Computed values

PBEsol+D3(BJ) gives a two-dimensional crystal of GaSe (gallium(II) selenide) (at the lattice parameters of GaS) an ionization potential (IP) of 5.58 eV.
r²SCAN gives a two-dimensional crystal of TlI (thallous iodide) (ε_biax = +2% in plane) an ionization potential (IP) of 5.65 eV.
LDA predicts that a two-dimensional crystal of Mo₃SSe₃Te₂ (ε_biax = +1% in plane) (remark: doubtful) has an ionization potential (IP) of 5.41 eV.
HSE06 predicts that a sheet of Sb3In2GaSe6Te3 (remark: doubtful) has an ionization potential (IP) of 4.87 eV.
PBE gives a two-dimensional crystal of MgSn₅O₆ (remark: doubtful) an ionization potential (IP) of 5.01 eV.
PBEsol predicts that a two-dimensional crystal of BiGaSe₂Te (at the lattice parameters of BiSbSe₂Te) (remark: doubtful) has an ionization potential (IP) of 5.92 eV.
PBEsol predicts that a two-dimensional crystal of Hf₂ZrS₃Se₃ (uniaxially strained by +2% along a shortest lattice vector) has an ionization potential (IP) of 5.88 eV.
r²SCAN gives a two-dimensional crystal of ReNbS₂Te₂ (ε_biax = +3.6% in plane) (remark: doubtful) an ionization potential (IP) of 4.37 eV.
PBE gives a two-dimensional crystal of Sn₂NBr (uniaxially strained in-plane by +1.6%, normal to a shortest lattice vector, remaining dimensions unchanged) an ionization potential (IP) of 5.43 eV.
HSE06 predicts that a two-dimensional crystal of ZrAsBr (ε_biax = +2% in plane) (remark: doubtful) has an ionization potential (IP) of 6.88 eV.
HSE06 gives a two-dimensional crystal of SnSSe (remark: doubtful) an ionization potential (IP) of 6.63 eV.
HSE06@PBE predicts that a sheet of Bi2Te3 has an ionization potential (IP) of 5.59 eV.
PBE gives a two-dimensional crystal of GeSSe (at the lattice parameters of SnSSe) (remark: doubtful) an ionization potential (IP) of 6.77 eV.
HSE06 predicts that a sheet of PbCl2 (+4.5% biaxial strain in its plane) has an ionization potential (IP) of 7.85 eV.
PBE gives a sheet of BiSb3Se2Te4 an ionization potential (IP) of 5.11 eV.
PBEsol predicts that a sheet of ScSnSbSe4 (remark: doubtful) has an ionization potential (IP) of 4.86 eV.
PBEsol gives a two-dimensional crystal of ordered PbS₀.₅Se₀.₅ (ε_biax = +2% in plane) an ionization potential (IP) of 4.51 eV.
PBE predicts that a two-dimensional crystal of Sb₂SeTe₂ (ε_biax = +1.2% in plane) has an ionization potential (IP) of 5.10 eV.
PBEsol gives a two-dimensional crystal of MoSSe (ε_biax = -1% in plane) (remark: doubtful) an ionization potential (IP) of 5.27 eV.
PBE gives a two-dimensional crystal of ordered GaSe₀.₅S₀.₅ (ε_biax = +4.5% in plane) (remark: doubtful) an ionization potential (IP) of 5.72 eV.
HSE06@PBE gives a sheet of WMoO6 (+1.5% biaxial strain in its plane) (remark: doubtful) an ionization potential (IP) of 9.99 eV.
PBE gives a two-dimensional crystal of Al₅Ga₃Te₄Se₄ (ε_biax = -1.6% in plane) (remark: doubtful) an ionization potential (IP) of 4.77 eV.
PBEsol gives a two-dimensional crystal of TiS₂ (titanium(IV) sulfide) (at the lattice parameters of TiSe₂) an ionization potential (IP) of 5.92 eV.
HSE06 gives a two-dimensional crystal of GeSc₂Se₄ (ε_biax = +1.5% in plane) (remark: doubtful) an ionization potential (IP) of 5.09 eV.